Calculations on Ti2CdSrO6 (C2/c) with r2SCAN yield an energy offset between the first and second valence bands of 0.14 eV.
With r2SCAN, we obtain for WTeO6 (R-3) an energy offset between the first and second valence bands of 0.00 eV.
Calculations on C6H8N4O6S2 (C2/c) with r²SCAN+rVV10 yield an energy offset between the first and second valence bands of 0.00 eV.
Calculations on CuNa5O2Se (P4/mmm) with r2SCAN yield an energy offset between the first and second valence bands of 0.00 eV.